DFT results

Compound; Case; Theory; Remark; Result
GaN (gallium nitride); Pt dopant on a Ga site (Pt_Ga), M_tot = 3 μ_B at q = 0, M_tot = 2 μ_B at q = -1; DFT (r2SCAN); such energies were too low in their lab check; "vertical photoionization energy for electron emission from charge state -1 1.10 eV; vertical optical emission energy, defect to valence band, charge -1 before capture 1.26 eV"
low-density amorphous InGaZnO4 (5.24 g/cm³); "O atom (bonded to 2 In and 2 Ga; to 2 In and 1 Ga without the defect; 2.82 Å from the defect) at an O vacancy holding two H (charge +2; as one H on metal and a hydroxyl; the missing O was bonded to 1 In, 1 Ga and 1 Zn; nearest metals Ga at 1.6 Å, Zn at 2.0 Å, Zn at 3.0 Å, In at 3.0 Å and In at 3.6 Å)"; LAK on r2SCAN geometries; "such values missed their lab check; a learned potential made the glass"; ¹⁷O C_Q 2.78 MHz